{"compound": "tetragonal Co8Sn", "space_group": "No. 139", "method": "PBEsol", "ΔE_f [eV per atom]": 0.03}
{"compound": "tetragonal Ag5PdSn2", "space_group": "No. 139", "method": "PBEsol", "ΔE_f [eV per atom]": -0.10}
{"compound": "ZrV2Ru3", "space_group": "P4/mmm", "method": "PET-MAD-S 1.6 (machine-learned potential)", "ΔE_f [eV per atom]": -0.40}
{"compound": "rhombohedral Hf3P4", "space_group": "No. 166", "method": "r2SCAN", "ΔE_f [eV per atom]": -0.98}